According to r2SCAN meta-GGA, a (0001)-oriented hexagonal MoSi2 surface (t_film = 11.0 Å) has a workfunction of 4.14 eV. In the lab, MoSi2 (I4/mmm) shows a work function of 4.5 eV.